Computed values

formula & space group & case & theory & result \\
\hline
α-Ga2O3 & R-3c & Pd substituting for Ga, 1 in 16 & HSE06 & cell length a 5.010 Å; lattice parameter c 13.49 Å; avg. dopant–NN distance (6 neighbors) 2.072 Å; lattice volume change on a per-atom basis 1.198 % \\
K2NaNbSe4(100) & I-42m, No. 121 & 4.0 Å thick & HSE06 & E_surf 0.18 J/m2 \\
D024 TiPt3(0001) & - & 6.7 Å thick & MEAM (force field) & E_surf 2.21 J/m2 \\
Co2PdNi & I-4m2, No. 119 & - & r2SCAN & density of states within about 0.4 eV of the Fermi energy 0.814 states/eV per atom; spin polarization ratio near the Fermi energy -68.76 %; maximum atom-resolved spin moment 2.085 μB \\